DFT results

[PET-OMAD-S+D3(BJ) (machine-learned potential)] Cs2TlAlCl6 [Fm-3m], on the lattice of Cs2TlRhCl6: B0 = 34 GPa
[DFT-PBEsol] Co4MgIn3 [P4/mmm]: B0 = 139 GPa
[optB88-vdW] HfS2 (hafnium(IV) sulfide) [P-3m1, No. 164], constrained to the PtS2 lattice: B0 = 106 GPa
[GFN1-xTB (tight binding)] Al3Ga2P2As3 [Cm, No. 8]: B0 = 65 GPa
[PET-OMat-S (machine-learned potential)] Sc2MnNi [P4/mmm]: B0 = 78 GPa
[EAM (force field)] AuCu2Al [P21/m, No. 11]: B0 = 115 GPa
[MACE-MPA-0 (machine-learned potential)] TiNiSi4 [F222, No. 22]: B0 = 130 GPa
[MACE-MPA-0 (machine-learned potential)] MnNi5 [C2/m, No. 12]: B0 = 178 GPa
[SevenNet-l3i5 (machine-learned potential)] Ni3Pt9Al4 [Amm2, No. 38]: B0 = 209 GPa
[r²SCAN+D3(BJ)] NbWS2Se2 [P-3m1]: B0 = 56 GPa
[PET-OMat-S (machine-learned potential)] KScO2 [P63/mmc], at 10 GPa: B0 = 139 GPa
[DFT-r2SCAN] TiFePd2 [I4/mmm, No. 139] (remark: doubtful): B0 = 175 GPa